DFT results

(101)-oriented α-cristobalite SiO2 with a single-silanol surface concentration of 4.9 × 10¹⁴ cm⁻², C atom (in C8H13HfO; bonded to 3 H and Hf) of the adsorbed product of the step O-H* + Hf(MeCp)2Me(OMe) → O-Hf(MeCp)Me(OMe)* + MeCpH, adsorbate coverage of 0.61 per nm² | HSE06 ΔSCF on r2SCAN+rVV10 geometries (remark: not checked against measurements; the product may have lower forms) | core-level C 1s binding-energy shift (relative to C bonded to 3 H and Hf in gaseous Hf(MeCp)2Me(OMe)) 0.46 eV